Simulation summary

* amorphous phase of In-Ga-Zn-O with 1:2:1 cation stoichiometry, O atom (bonded to 1 In, 1 Ga and 2 Zn at 1.91 to 2.27 Å), non-defective cell, melt-quench realization 3: r2SCAN with semicore states (remark: such values missed their lab check; a learned potential made the glass) ¹⁷O QCC (C_Q) 3.58 MHz
* hydroxyl-terminated α-Al2O3(0001) (15.3 μ-OH/nm²), band of the antisymmetric Si-C stretch of CH3 bonded to Si (mixed with the rock of CH3 bonded to Si; 2 modes per cell) at the reacting site after the step O-H* + SiMe3(NMe2) → O-SiMe3* + HNMe2, 1.4 nm² per periodic cell: rev-vdW-DF2 (remark: not checked against measurements; the product may have lower forms) infrared intensity per cell for polarization perpendicular to the surface 9.9 km/mol
* gas-phase reaction HfCp2Cl2 + Si(OH)(CH3)(OSiH3)2 → Hf(OSi(CH3)(OSiH3)2)CpCl2 + CpH, second reactant: a molecular model of a silanol beside a methyl; surface modeled: a low-k organosilicate: ωB97X-D3(BJ) activation entropy ΔS‡ at 298 K and 1 bar for the singlet pathway from isolated reactants -228.4 J/(mol K), ZPE(TS) − ΣZPE(isolated reactants) for the singlet path -8.7 kJ/mol
* titanium trialuminide (I4/mmm, tetragonal), random distribution of Al on the Ti sublattice, tetragonal D022, Ti-site defect fraction 25%, equivalent to 6.2 in every 100 lattice sites, static atoms, orientationally averaged: PBEsol + Kubo-Greenwood (remark: not checked against measurements) ρ_res 113 μΩ cm, residual resistivity per unit defect concentration 18 μΩ cm per % of sites
* rutile cell of 16 TiO2 formula units with 2 Ti replaced with B and 1 O atom removed, minimum-energy configuration among those examined, symmetry P1, at zero applied stress: r2SCAN+rVV10 (remark: not checked against measurements) normalized projection of the VBM onto O atoms 0.97, normalized projection of the CBM onto Ti atoms 0.94, normalized projection of the CBM onto O atoms 0.06
* dissociation of RhF4⁻ into RhF3 and F⁻ in the gas phase: ωB97M-V//ωB97X-D3(BJ) (remark: not checked against measurements) E_diss at 0 K 4.32 eV
* the reaction C2H6* → C2H5* + H* on Al-terminated θ-CuAl2(001): harmonic transition-state theory on RPBE//rev-vdW-DF2 log10 of the forward rate constant in s⁻¹ at 200 °C -4.2, log10 of the forward rate constant in s⁻¹ at 300 °C -1.5, log10 of the forward rate constant in s⁻¹ at 400 °C 0.4, log10 of the reverse rate coefficient in s⁻¹ per surface site at 300 °C, for unit coverages of the reacting species 2.6, log10 of the reactive sticking coefficient at 300 °C -16.0
* gas-phase reaction GeMe3(NiPr2) → GeMe3 + NiPr2: r2SCAN-D4//PBE0-D3(BJ) (remark: not checked against measurements) ΔH_diss(298 K) of the bond 270.9 kJ/mol
* diamond cubic elemental silicon (Fd-3m, cubic), substitutional Cl impurity (Cl_Si), μ_tot(q = +2) = 1 μB, μ_tot(q = +1) = 0 μB: HISS (remark: the spin is unsure; may be a broken-symmetry spin state; such values missed their lab check) PL band width W(0 K) for electron capture by the +2 state 0.09 eV, FWHM at 0 K of the luminescence from hole capture by a centre of charge +1 0.07 eV
* bimolecular gas-phase exchange MoF6 + SiCl4 → MoClF5 + SiCl3F: ωB97X-D3(BJ) ΔS_rxn at 298 K and 1 bar 25.4 J/(mol K), zero-point vibrational energy contribution to the heat of reaction 0.3 kJ/mol
* titanium (P63/mmc, hexagonal), under [10-10] uniaxial tensile stress: GGA-PBEsol (remark: in r2SCAN the structure is unstable, or nearly so, even before it's strained; sensitive to the electronic smearing) true axial stress σt under 15% tensile strain 10.6 GPa, true axial stress σt under 17.5% tensile strain 11.4 GPa, true axial stress σt under 20% tensile strain 11.9 GPa, true axial stress σt under 22.5% tensile strain 11.7 GPa, true axial stress σt under 25% tensile strain 11.4 GPa
* Mo (Im-3m), free-standing 1.26 nm diameter [100] nanowire, 25 atoms per repeat, 300 K, current along the wire: PBEsol + non-self-consistent spin-orbit coupling on rescaled r2SCAN geometries (remark: not checked against measurements) ballistic Landauer conductance 23.6 G₀, ballistic conductance normalised to cross-sectional area 1.50 ×10¹⁵ S/m², ballistic conductance per unit area relative to bulk 1.15, conductivity relative to bulk at the same constant relaxation time 0.712